r2SCAN gives In<sub>3</sub>P<sub>2</sub>Sb in Cm, no. 8 a mean interatomic distance between indium and its 4 nearest neighbouring atoms of 2.654 Å. r2SCAN gives InGa3Sb2Bi2 in C2 a mean interatomic distance between indium and its 4 nearest neighbouring atoms of 2.857 Å and a mean interatomic distance between gallium and its 4 nearest neighbouring atoms of 2.713 Å.